Simulation summary

Task: estimate the rev-vdW-DF2 result for the reaction MoHCp(CO)3* → MoH(CO)3* + (Cp)* on Mo(110) (remark: this method missed its lab check; it probably has a faster way to split; only an estimate, as no saddle converged; further bonds break past the saddle).
Answer: activation barrier from the adsorbed reactant 2.43 eV and energy of the transition state relative to the gas-phase reactant -3.04 eV

Q: What does r²SCAN with semicore states give for an O atom (bonded to 2 In and 2 Ga at 1.87 to 2.38 Å) in amorphous In-Ga-O with In:Ga = 1:2 (quenched structure 2, no defects) (remark: such values missed their lab check; a learned potential made the glass)?
A: The quadrupole coupling C_Q of ¹⁷O is 2.84 MHz.

Task: estimate the harmonic transition-state theory on r²SCAN+rVV10//rev-vdW-DF2 result for the reaction SiH2F* → SiH2* + F* on W(110) (remark: the same calculation in rev-vdW-DF2 missed its lab check on barriers).
Answer: log10 of the forward rate constant in s⁻¹ (200 °C) 4.3, log10 of the forward rate constant in s⁻¹ (300 °C) 5.8, log10 of the forward rate constant in s⁻¹ (400 °C) 6.9 and log10 of the backward rate constant in s⁻¹ (300 °C, per site at unit coverages) 7.2

Q: What does PBE0-D3(BJ)//ωB97X-D3(BJ) give for the gas-phase dissociative electron attachment e⁻ + SiMeBr → SiMe⁻ + Br (remark: not checked against measurements)?
A: The thermochemical threshold energy at 0 K is 2.94 eV.

Q: What does DFT-r2SCAN give for an extra H atom at an interstitial site in a stack of monoclinic HfO2(001) between Ti3AlC(001) electrodes (within the electrode, d = 4.1 Å from interface 1, 7.5×10¹³ cm^-2) (remark: one site in one model; only its sign was checked against measurements)?
A: The shift of the electron barrier (positive if the effective work function rises) is 0.00 eV.

Q: What does r²SCAN+rVV10 give for the reaction Si-C + NH3 → Si-NH2 + H-C of one molecule with one Si-C bond in organosilicate glass (SiCOH) with CH2 as a quarter of its bridges (modelled as Si32C16O48H32) (at one 1.85 Å bond picked as typical, with the attacked Si bonded to 2 O and 2 C, and the leaving C to 2 H and 2 Si at angles of 110°, 110° and 111° to the bond) (remark: barely checked against measurements; the glass is a bond-switching model; probably about 0.2 eV too low, to judge by coupled cluster on molecules)?
A: The transition-state energy (relative to the free gas and the empty glass) is 2.13 eV and the activation barrier (from the molecule's lowest state beside the bond) is 2.65 eV.

Q: What does B2GP-PLYP-D3(BJ)//ωB97X-D3(BJ) give for the gas-phase dissociative electron attachment e⁻ + BH(NEt2) → BH⁻ + NEt2 (remark: not checked against measurements)?
A: The thermochemical threshold energy at 0 K is 4.55 eV.

Q: What does r²SCAN+rVV10 give for a free-standing HfO2 slab (parent phase: monoclinic P21/c, orientation: (-101), cation layers: 6) (pristine surface) (remark: not checked against measurements)?
A: The polar displacement of the cations relative to the anions in the film's middle (in-plane magnitude) is 0.064 Å and the polar displacement of the cations relative to the anions in the film's middle (out-of-plane magnitude) is 0.000 Å.